At the HSE level, Ba2CCl2N2 (C2/m, No. 12) shows a V/N of 25.0 Å3/atom.

At the HSE level, L21 GaMnNi2 (remark: doubtful) shows a lowest zone-center optical phonon frequency (negative if imaginary) of 194.9 cm-1.

At the r²SCAN level, I2OSr2 (Ibam, No. 72) (biaxially strained by -1% in the (100) plane) shows an energy difference ΔE with respect to the unstrained lattice of 0.794 meV per atom and an average in-plane stress (tensile positive) of -0.389 GPa.

At the HSE level, CN (Pnnm, No. 58) ((010) biaxial strain, ε_∥ = -4.5%, ε_⊥ = 0) shows a theoretical min. direct gap of 6.801 eV, an energy difference ΔE with respect to the unstrained lattice of 97.88 meV per atom and an average in-plane stress (tensile positive) of -62.99 GPa.